Task: estimate the DFT-PBEsol result for Al5CoIr4 in P4/mmm, no. 123.
Answer: cell volume per atom 13 Å^3/atom